DFT results

At the PBEsol level, the band of the O-H stretch of weakly hydrogen-bonded OH bonded to Si (one mode per cell) at the reacting site before the step O-H* + O-Ru(C5H5)* → (O)2Ru* + CpH (earlier: RuCp2 binds at O-H and loses Cp as CpH) on a-SiO2 (4.1 OH/nm²) (1.5 nm² supercell) (remark: not checked against measurements; one small patch, and a learned potential made the glass; rough, from few k-points) shows a sum of the two in-plane components of the infrared intensity per cell of 320 km/mol.